Simulation summary

compound & symmetry & system & method & remark & result & lab value \\
\hline
GdCuSTe & R-3m & uniaxially strained by +1% along [0001] & PBEsol & - & m$_h$* (harmonic average over directions) 0.517 m0; maximum atom-resolved spin moment 6.749 μB; E(ε) − E(0) 0.377 meV atom⁻¹; uniaxial tensile stress (negative in compression) 0.617 GPa & - \\
chalcopyrite CuGaS$_2$ & I-42d & - & PBEsol & - & m$_h$* (harmonic average over directions) 0.346 m0; modulus of rigidity (Hill average) 38.03 GPa; E$_{Hill}$ 99.63 GPa; elastic constant C$_{11}$ 118.2 GPa; elastic constant C$_{12}$ 71.07 GPa; elastic constant C$_{13}$ 72.11 GPa & hole mass = 0.69 m_e (chalcopyrite) \\
C$_3$H$_5$NS$_2$ & P-1 & at p = 1.5 GPa & rVV10 & - & m$_h$* (harmonic average over directions) 1.107 m0 & - \\
Cd$_3$Hg$_2$S$_5$ (cadmium mercury sulfide) & Imm2 & biaxially strained by +1.5% in the (001) plane & PBEsol & doubtful: the gap is so narrow that the bands may be inverted & m$_h$* (harmonic average over directions) 0.117 m0 & - \\
KLiCdS$_2$ (potassium lithium cadmium sulfide) & C2/m & - & LDA & - & m$_h$* (harmonic average over directions) 0.739 m0 & - \\
Pb$_2$CdZnO$_2$S$_2$ & P3m1 & - & LDA & doubtful & m$_h$* (harmonic average over directions) 1.164 m0 & - \\
C$_4$H$_4$O$_2$ & P-1 & at p = 4 GPa & rVV10 & doubtful & m$_h$* (harmonic average over directions) 2.126 m0 & - \\
Al$_5$PSb$_4$ & R3m & biaxially strained by +0.5% in the (0001) plane & LDA & doubtful: the gap is so narrow that the bands may be inverted & m$_h$* (harmonic average over directions) 0.190 m0 & - \\
Cd2Mg3S3Se2 & Imm2 & +0.8% biaxial strain in the (010) plane & BEEF-vdW & doubtful & m$_h$* (harmonic average over directions) 0.528 m0 & - \\
Cs4Au2PAs & Amm2 & - & r2SCAN & - & m$_h$* (harmonic average over directions) 0.895 m0; modulus of rigidity (Hill average) 6.08 GPa; E$_{Hill}$ 16.44 GPa; Poisson's ratio (Hill) 0.352; longitudinal acoustic velocity (polycrystalline average) 2.123 km/s & - \\
WSBr4 & P-1 & at 1 GPa & LDA & doubtful & m$_h$* (harmonic average over directions) 1.722 m0 & - \\
TeSe3O8 & C2 & - & SCAN+rVV10 & doubtful & m$_h$* (harmonic average over directions) 5.729 m0 & - \\
Sr$_2$Ca$_2$AsBiO & I4mm & biaxially strained by -3% in the (110) plane & PBEsol & doubtful & m$_h$* (harmonic average over directions) 0.291 m0 & - \\
Pb$_3$O$_4$ (lead oxide) & Pbam & uniaxially strained by -0.5% along [100] & r2SCAN+rVV10 & - & m$_h$* (harmonic average over directions) 0.436 m0; E(ε) − E(0) 0.095 meV atom⁻¹; uniaxial tensile stress (negative in compression) -0.388 GPa & - \\
hexagonal MoTe$_2$ & - & ε$_{biax}$ = +1.5% in the (11-20) plane, all other strains zero & rVV10 & - & m$_h$* (harmonic average over directions) 1.428 m0; E(ε) − E(0) 3.349 meV atom⁻¹; average in-plane stress (tensile positive) 1.283 GPa & - \\
PbZnOTe & P6$_3$mc & - & TM & doubtful: the cell isn't fully relaxed & m$_h$* (harmonic average over directions) 0.339 m0 & - \\